Simulation summary

According to r²SCAN, the (001) surface of MgHgO2 (space group C2/c) (8.0 Å film) has a CBM depth below vacuum of 3.30 eV.
According to r²SCAN, the (001) surface of Sr2CuP2O8 (space group C2/m) (18.8 Å film) (remark: not the ground state) has a CBM depth below vacuum of 4.55 eV.
According to GAM, a (11-20)-oriented surface of ZnReF₆ (zinc rhenium fluoride) (space group R-3, no. 148) (12.9-Å-thick slab) has a CBM depth below vacuum of 5.03 eV.
According to HSE, a (001) film of silver ferrite (AgFeO₂) (with a thickness of about 10 Å, orientation given in the ordered crystal's own axes) (remark: doubtful: the run may have ended in a false, metastable or unconverged electronic or spin state) has a CBM depth below vacuum of 3.47 eV.
According to r²SCAN, a (100)-oriented surface of ordered BaSe₀.₅Te₀.₅ (space group Pmmn, no. 59) (11.9-Å-thick slab) has a CBM depth below vacuum of 2.27 eV.
According to GGA-PBEsol, a (010)-oriented surface of BaWN₃ (barium tungsten nitride) (space group C2/m, no. 12) (3.9-Å-thick slab) has a CBM depth below vacuum of 2.22 eV.
At the vdW-DF-cx level, a (100)-oriented surface of PbSnS₂ (lead tin sulfide) (space group Pmmn, no. 59) (8.2-Å-thick slab) shows a CBM depth below vacuum of 3.58 eV.
At the GGA-PBEsol level, a (11-20)-oriented surface of ScInS₂ (scandium indium sulfide) (space group P6₃/mmc, no. 194) (3.7-Å-thick slab) shows a CBM depth below vacuum of 3.48 eV.